DFT results

cementite-type Pd₃Si, r2SCAN structure, axes c < a < b; DFT-HSE06; product ρλ of resistivity and mean free path (constant mean free path, along a) 31.4 ×10⁻¹⁶ Ω m²; product ρλ of resistivity and mean free path (constant mean free path, along b) 26.6 ×10⁻¹⁶ Ω m²; product ρλ of resistivity and mean free path (constant mean free path, along c) 35.0 ×10⁻¹⁶ Ω m²; product ρλ of resistivity and mean free path (constant mean free path, from the conductivity's mean over directions) 30.6 ×10⁻¹⁶ Ω m²
lutetium platinum silicide LuPtSi (space group Pnma, #62), r2SCAN structure, axes b < a < c; DFT-r2SCAN; product ρλ of resistivity and mean free path (constant mean free path, along a) 23.4 ×10⁻¹⁶ Ω m²; product ρλ of resistivity and mean free path (constant mean free path, along b) 10.5 ×10⁻¹⁶ Ω m²; product ρλ of resistivity and mean free path (constant mean free path, along c) 25.1 ×10⁻¹⁶ Ω m²; product ρλ of resistivity and mean free path (constant mean free path, from the conductivity's mean over directions) 16.9 ×10⁻¹⁶ Ω m²
SrRu2Ge2 (space group I4/mmm), r2SCAN structure; DFT-r2SCAN; product ρλ of resistivity and mean free path (constant mean free path, along a) 25.0 ×10⁻¹⁶ Ω m²; product ρλ of resistivity and mean free path (constant mean free path, along c) 28.0 ×10⁻¹⁶ Ω m²; product ρλ of resistivity and mean free path (constant mean free path, from the conductivity's mean over directions) 25.9 ×10⁻¹⁶ Ω m²
strontium copper phosphide Sr₂Cu₆P₅ (space group I4/mmm, #139), r2SCAN structure; r²SCAN + SOC; product ρλ of resistivity and mean free path (constant mean free path, along a) 27.8 ×10⁻¹⁶ Ω m²; product ρλ of resistivity and mean free path (constant mean free path, along c) 39.9 ×10⁻¹⁶ Ω m²; product ρλ of resistivity and mean free path (constant mean free path, from the conductivity's mean over directions) 30.9 ×10⁻¹⁶ Ω m²
Ni2NbAl (space group Fm-3m), r2SCAN structure; DFT-PBEsol (remark: the lattice has imaginary phonons at 295 K in one or more functionals); product ρλ of resistivity and mean free path (constant mean free path) 12.7 ×10⁻¹⁶ Ω m²
Ni₆Si₂B (space group P6̄2m, #189), r2SCAN structure; DFT-HSE06; product ρλ of resistivity and mean free path (constant mean free path, along a) 15.1 ×10⁻¹⁶ Ω m²; product ρλ of resistivity and mean free path (constant mean free path, along c) 7.66 ×10⁻¹⁶ Ω m²; product ρλ of resistivity and mean free path (constant mean free path, from the conductivity's mean over directions) 11.4 ×10⁻¹⁶ Ω m²
La3TiSb5 (space group P63/mcm), r2SCAN structure; DFT-PBEsol (remark: without dispersion, so weakly bound layers or chains may lie too far apart); product ρλ of resistivity and mean free path (constant mean free path, along a) 59.1 ×10⁻¹⁶ Ω m²; product ρλ of resistivity and mean free path (constant mean free path, along c) 18.7 ×10⁻¹⁶ Ω m²; product ρλ of resistivity and mean free path (constant mean free path, from the conductivity's mean over directions) 34.3 ×10⁻¹⁶ Ω m²
LiRhAl2 (space group Fm-3m); TASK (remark: not checked against measurements); product ρλ of resistivity and mean free path (constant mean free path) 8.38 ×10⁻¹⁶ Ω m²
NiAs-type scandium monotelluride, r2SCAN structure; DFT-HSE06 (remark: without dispersion, so weakly bound layers or chains may lie too far apart); product ρλ of resistivity and mean free path (constant mean free path, along a) 30.8 ×10⁻¹⁶ Ω m²; product ρλ of resistivity and mean free path (constant mean free path, along c) 12.5 ×10⁻¹⁶ Ω m²; product ρλ of resistivity and mean free path (constant mean free path, from the conductivity's mean over directions) 20.7 ×10⁻¹⁶ Ω m²
intermetallic Ba₅Sn₃ (space group I4/mcm, #140), r2SCAN structure; r²SCAN + SOC (remark: its Fermi surface is small, so slight doping could change this greatly); product ρλ of resistivity and mean free path (constant mean free path, along a) 144 ×10⁻¹⁶ Ω m²; product ρλ of resistivity and mean free path (constant mean free path, along c) 390 ×10⁻¹⁶ Ω m²; product ρλ of resistivity and mean free path (constant mean free path, from the conductivity's mean over directions) 183 ×10⁻¹⁶ Ω m²
intermetallic NbAu₂ (space group P6/mmm, #191), r2SCAN structure; r²SCAN + SOC (remark: the lattice has imaginary phonons at 295 K in one or more functionals); product ρλ of resistivity and mean free path (constant mean free path, along a) 32.2 ×10⁻¹⁶ Ω m²; product ρλ of resistivity and mean free path (constant mean free path, along c) 9.22 ×10⁻¹⁶ Ω m²; product ρλ of resistivity and mean free path (constant mean free path, from the conductivity's mean over directions) 17.6 ×10⁻¹⁶ Ω m²
lithium palladium boride Li₂Pd₃B (space group P4₃32, #212), r2SCAN structure; DFT-HSE06; product ρλ of resistivity and mean free path (constant mean free path) 23.8 ×10⁻¹⁶ Ω m²
MoAs₂ (molybdenum diarsenide) (space group C2/m, #12), r2SCAN structure, axes b < c < a; r²SCAN + SOC; product ρλ of resistivity and mean free path (constant mean free path, from the conductivity's mean over directions) 27.3 ×10⁻¹⁶ Ω m²
NbS (niobium(II) sulfide) (space group P6̄m2, #187); LAK (remark: not checked against measurements); product ρλ of resistivity and mean free path (constant mean free path, along a) 9.60 ×10⁻¹⁶ Ω m²; product ρλ of resistivity and mean free path (constant mean free path, along c) 6.34 ×10⁻¹⁶ Ω m²; product ρλ of resistivity and mean free path (constant mean free path, averaged over directions) 8.20 ×10⁻¹⁶ Ω m²
CsCl-type RhTi, r2SCAN structure; LAK (remark: the lattice has imaginary phonons at 295 K in one or more functionals); product ρλ of resistivity and mean free path (constant mean free path) 5.42 ×10⁻¹⁶ Ω m²
intermetallic Ti₂Ga₃ (space group P4/m, #83), r2SCAN structure; r²SCAN + SOC; product ρλ of resistivity and mean free path (constant mean free path, along a) 14.1 ×10⁻¹⁶ Ω m²; product ρλ of resistivity and mean free path (constant mean free path, along c) 19.4 ×10⁻¹⁶ Ω m²; product ρλ of resistivity and mean free path (constant mean free path, from the conductivity's mean over directions) 15.5 ×10⁻¹⁶ Ω m²